a-In–Ga–Zn–O with cation ratio In:Ga:Zn = 5:1:6, O atom (bonded to 1 Ga and 2 Zn; 3.72 Å from the defect) at an O vacancy (charge 0; the missing O was bonded to 1 In and 3 Zn; nearest metals In at 1.8 Å, Zn at 1.9 Å, Zn at 2.1 Å, Zn at 2.7 Å and Zn at 3.7 Å); DFT-r2SCAN (remark: such values missed their lab check; a learned potential made the glass); NQCC C_Q for ¹⁷O 3.86 MHz; electric-field-gradient (EFG) asymmetry η 0.76
amorphous Ga2O3, Ga atom (bonded to 5 O; 3.12 Å from the defect) at an O vacancy (charge 0; the missing O was bonded to 3 Ga; nearest metals Ga at 1.6 Å, Ga at 1.6 Å, Ga at 2.7 Å, Ga at 3.1 Å and Ga at 3.6 Å); LAK on r²SCAN geometries (remark: such values missed their lab check; a learned potential made the glass; the sign means little, as η is near 1); C_Q(⁷¹Ga) 11.2 MHz
orthorhombic HfO2 (Pca21), N_O–Al_Hf center, charge -1, spin 1/2, on the O site with 3 Hf at a mean 2.10 Å, about C1 symmetry, nucleus: Al with 5 O at 1.92 to 2.09 Å and 1 N at 1.97 Å, part of the defect, 1.97 Å from the atom with the most spin; DFT-HSE06 (remark: the electron may be partly the host's own; the isotropic part lacks core polarization); aluminum-27 A-tensor principal value closest to zero -35.4 MHz; ²⁷Al principal hyperfine constant Aii (middle in magnitude) -37.9 MHz; principal ²⁷Al hyperfine coupling of largest magnitude -38.1 MHz
clean (100)-oriented MgO surface, surface Mg atom (bonded to 5 O, and to F of the adsorbate; 2.2 Å below the adsorbate-free surface's top heavy atom; one of 2 alike) beside reacted hexafluorobutadiene (split into C4F5 (on Mg and O) and F (on Mg)), coverage = 0.71/nm2; r²SCAN ΔSCF on r²SCAN+rVV10 geometries (remark: its lab check passed, but had no case like this; other products may be lower); magnesium 2p3/2 core-electron binding energy shift (ΔCEBE) from the same level in the substrate 0.40 eV; Mg 2p3/2 initial-state shift vs. the substrate line 0.34 eV; screening component of the substrate-referenced magnesium 2p3/2 binding-energy shift 0.06 eV
RuCl2(CO)3 + AlH3 → RuCl(CO)3 + AlH3Cl reaction with all species adsorbed on Al/Ru-terminated RuAl(110); r²SCAN+rVV10//rev-vdW-DF2 (remark: the same calculation in rev-vdW-DF2 missed its lab check; a much lower path may exist; the path's real top is probably higher; only an estimate, as no saddle converged; the slab's lower magnetic state isn't used); ΔE‡ from the separately adsorbed reactants 2.57 eV
hydroxylated α-Al2O3(0001), with 5.1 terminal OH and 5.1 bridging OH per nm², C atom (in C6H8N, which has no bond to the surface; bonded to H and 2 C; one of 5 alike) of reacted aniline (turned into C6H8N (with H from the slab, with no bond to the surface)), coverage 0.73 per nm²; r²SCAN+rVV10 (remark: other products may be lower); d_C-H 1.08 Å; length of the C–C bond 1.39 Å; z coordinate relative to the highest non-hydrogen atom of the slab without adsorbate 4.2 Å
a free-standing (001) film of 6 cation layers cut from polar orthorhombic (Pca21) ZrO2, polar axis c, 1×2 cell, with 2 × (OH⁻ added on the positive face and H⁺ added on the negative face), doped with 1 Hf for Zr per 53 Å² cell, dopants in the outermost cation layer at the polarization's positive face; PBEsol on r²SCAN+rVV10 geometries (remark: the same calculation in r2SCAN+rVV10 missed its lab check); segregation energy from the film's middle (negative if favorable) 0.013 eV per Hf
Si, Li_i–Au_Si center, charge 0, spin 1, about C3v symmetry, nucleus: Si with 4 Si at 2.35 to 2.36 Å, 3.84 Å from the atom with the most spin, mean of 6 alike; PBEsol on HSE06 geometries (remark: the ground state is unsure); integrated spin magnetization in the atom's Voronoi volume 0.037 electrons
(110) face of In0.5Ga0.5As with no preadsorbed species, etch step *GaCl + HCl(g) → *GaCl-Cl + H (on 1 As), where Cl is shared with In (HCl splitting its H-Cl bond; once the site has reacted with 1 HCl), A_cell = 1.46 nm²; r²SCAN+rVV10 (remark: its k-points omit Γ, so the gap may be too wide; the alloy is an ordered stand-in); E_HOMO − E_vac of the slab before reaction -5.61 eV; lowest unoccupied level of the slab relative to the vacuum level before reaction -3.96 eV
Mo-site-doped 2H-MoS2 (P63/mmc) with an atomic ratio Re/(Mo + Re) of 2% (3.7×10²⁰ cm⁻³), layered bulk, periodic dopants (q = 0), undoped r2SCAN+rVV10 cell, w/o SOC; LAK on r²SCAN+rVV10 geometries (remark: not checked against measurements; its carriers are neither clearly free nor bound); total magnetic moment per dopant 0.72 μB; Re local moment 0.29 μB; magnetization on the sites adjacent to Re 0.02 μB
Zr at the Σ9 (221)[1-10] symmetric tilt grain boundary in fcc Rh, one solute atom per 0.87 nm²; DFT-PBEsol (remark: only its sign in r2SCAN was checked against measurements); Rice-Wang strengthening energy per solute atom (positive = strengthening, negative = embrittling), solute in its most stable site on either fracture surface -0.02 eV
zb-AlN:Be,Ti with Be on 25% and Ti on 25% of cation sites, zero stress, one Al24Be12Ti12N48 special quasirandom structure (SQS); DFT-r2SCAN (remark: not checked against measurements); unit-cell parameter a 4.346 Å
cubic SiC (F-43m), under (001)[100] shear, all other stress components relaxed; DFT-r2SCAN; min. phonon freq. (35% shear strain, small-supercell q-points, excl. Γ acoustic modes, imaginary if < 0) 5.64 THz
the reaction Co(CO)3(NO)* → Co(CO)3* + NO* on Al/Co-terminated CoAl(110) precovered with 17.6 Co per nm², 0.91 nm² cell; harmonic transition-state theory on r²SCAN+rVV10//rev-vdW-DF2 (remark: the same calculation in rev-vdW-DF2 missed its lab check on clean surfaces' barriers; the energy of spin polarization is rev-vdW-DF2's; no saddle was found on the path; the slab's lower magnetic state isn't used; may be too fast, as any rise to the separated fragments isn't counted); log10 of the reactive sticking coefficient at 300 °C 0.0
amorphous InGaO_x (In/Ga = 1/5), O atom (bonded to 1 In and 2 Ga; 3.05 Å from the defect) at an O vacancy (charge 0; the missing O was bonded to 3 Ga; nearest metals Ga at 1.5 Å, Ga at 1.6 Å, Ga at 2.1 Å, Ga at 3.3 Å and Ga at 3.4 Å); DFT-r2SCAN (remark: such values missed their lab check; a learned potential made the glass; the sign means little, as η is near 1); NQCC C_Q for ¹⁷O 3.69 MHz; electric-field-gradient (EFG) asymmetry η 0.91
amorphous H12Si108 (a-Si:H, 10 at.% H), reaction Si-Si + CH3OH → Si-OCH3 + H-Si of one molecule with one Si-Si bond, d(Si–Si) = 2.29 Å for a single typical bond, attacked Si: 2 H, 2 Si, leaving Si: 4 Si at 101/103/132° to the bond; r²SCAN on r²SCAN+rVV10 geometries (remark: barely checked against measurements; a learned potential made the glass; other bonds change too; some cells of the glass have a lower form; probably about 0.2 eV too low, to judge by coupled cluster on molecules; the highest of 2 saddles; the attacked bond doesn't fully break; a higher saddle may lie on the way); relative TS energy ΔETS (w.r.t. the gas-phase reactant and guest-free glass) 3.06 eV